Calculated properties

DFT-r2SCAN run on amorphous InGaZnO4, 24 In atoms, defect-free, quenched sample 5 (remark: such values missed their lab check, which had only other elements; a learned potential made the glass) finished: all-site mean magnitude of C_Q (e²qQ/h) for ¹¹⁵In = 184 MHz, mean absolute value of C_Q (e²qQ/h) for ¹¹⁵In in the 12 InO5 polyhedra = 178 MHz, mean absolute value of C_Q (e²qQ/h) for ¹¹⁵In in the 11 InO6 polyhedra = 188 MHz